DFT results

a single Cu adatom at an A step (with a square microfacet), with Ge in every second site of its edge, of Cu(111) was studied in transition-state theory on RPBE with r2SCAN+rVV10's prefactor (remark: the same calculation in r2SCAN+rVV10 missed its lab check on barriers; the added element's arrangement is assumed), where its rate per path of hopping along the step's foot (25 °C) equals 5.3e+07 s⁻¹, its rate per path of hopping along the step's foot (100 °C) equals 5e+08 s⁻¹, its rate per path of hopping along the step's foot (250 °C) equals 6.6e+09 s⁻¹ and its rate per path of hopping along the step's foot (400 °C) equals 2.7e+10 s⁻¹.

a single Ir adatom at a B step (with a triangular microfacet) of Ru(0001) was studied in transition-state theory on PBEsol (remark: the same calculation in r2SCAN+rVV10 missed its lab check on barriers), where its rate per path of hopping along the step's foot (25 °C) equals 0.0080 s⁻¹, its rate per path of hopping along the step's foot (100 °C) equals 5.7 s⁻¹, its rate per path of hopping along the step's foot (250 °C) equals 10000 s⁻¹ and its rate per path of hopping along the step's foot (400 °C) equals 630000 s⁻¹.

Ir/Ir(111), single adatom at an A-type step with alternating Ir and Ag edge atoms was studied in transition-state theory on r2SCAN+rVV10 (remark: this method missed its lab check on barriers; the adatom is metastable, as it's lower once it enters or rearranges the surface; the added element's arrangement is assumed), where its rate per path of hopping along the step's foot (25 °C) equals 3.9e-09 s⁻¹, its rate per path of hopping along the step's foot (100 °C) equals 6.3e-05 s⁻¹, its rate per path of hopping along the step's foot (250 °C) equals 3.9 s⁻¹ and its rate per path of hopping along the step's foot (400 °C) equals 1800 s⁻¹.

a single Rh adatom at an In-substituted B-type step of Rh(111), with every second edge atom replaced by In was studied in transition-state theory on PBEsol (remark: the same calculation in r2SCAN+rVV10 missed its lab check on barriers; the adatom is metastable, as it's lower once it enters or rearranges the surface; the added element's arrangement is assumed), where its rate per path of hopping along the step's foot (25 °C) equals 1.4 s⁻¹, its rate per path of hopping along the step's foot (100 °C) equals 390 s⁻¹, its rate per path of hopping along the step's foot (250 °C) equals 240000 s⁻¹ and its rate per path of hopping along the step's foot (400 °C) equals 8.6e+06 s⁻¹.